{"formula": "H interstitial in amorphous InGaZnO4 (cooling rate 270 K/ps)", "case": "charge -1, with H bonded to Ga at 1.58 Å, Ga at 2.15 Å, In at 2.24 Å, and 2.38 Å from the nearest O", "xc": "r2SCAN", "remark": "a learned potential made the glass; this method's wavenumbers just missed their lab check", "highest H vibrational frequency in the harmonic approximation [cm⁻¹]": 1884, "q_Bader(H) [e]": -0.48}